Simulation summary

| crystal | symmetry | system | method | E$_{vac}$ − E$_{CBM}$ [eV] |
|---|---|---|---|---|
| InZnVF6 | P312 | (11-20) surface, 8.0 Å film | HSE | 3.6 |